DFT results

r²SCAN run on Rh2PdIn3 (space group P-3m1, trigonal) finished: (ρλ)_max (worst transport axis) = 20.1 ×10⁻¹⁶ Ω m²
r²SCAN run on NbFeRh2 (space group P4/mmm, tetragonal) finished: (ρλ)_max (worst transport axis) = 12.3 ×10⁻¹⁶ Ω m², charge-current spin polarization P_j = -40 %
r²SCAN run on Pd5Zn2Al (space group Pbam, orthorhombic) finished: (ρλ)_max (worst transport axis) = 17.9 ×10⁻¹⁶ Ω m²
r²SCAN run on Ti3CuGa2 (space group Cmmm, orthorhombic) finished: (ρλ)_max (worst transport axis) = 25.2 ×10⁻¹⁶ Ω m²
r²SCAN run on Cr2GeN (space group R-3m, rhombohedral) finished: (ρλ)_max (worst transport axis) = 36.7 ×10⁻¹⁶ Ω m²
r²SCAN run on La3RhPd2 (space group Cmmm, orthorhombic) finished: (ρλ)_max (worst transport axis) = 15.8 ×10⁻¹⁶ Ω m²
r²SCAN run on BaPdN (space group P42/mmc, tetragonal) finished: (ρλ)_max (worst transport axis) = 276 ×10⁻¹⁶ Ω m²
r²SCAN run on TiTa2Cr (space group P4/mmm, tetragonal) finished: (ρλ)_max (worst transport axis) = 13.5 ×10⁻¹⁶ Ω m²
r²SCAN run on Ca2Pt9Ga6 (space group P6/mmm, hexagonal) finished: (ρλ)_max (worst transport axis) = 27.1 ×10⁻¹⁶ Ω m²
r²SCAN run on Y2NbRu5Si2 (space group P4/mbm, tetragonal) finished: (ρλ)_max (worst transport axis) = 41.4 ×10⁻¹⁶ Ω m²
r²SCAN run on Ce3ZnS6 (space group Cmc21) finished: (ρλ)_max (worst transport axis) = 928 ×10⁻¹⁶ Ω m², charge-current spin polarization P_j = 100 %
r²SCAN run on PtZnGa (space group P42/mmc, tetragonal) finished: (ρλ)_max (worst transport axis) = 10.6 ×10⁻¹⁶ Ω m²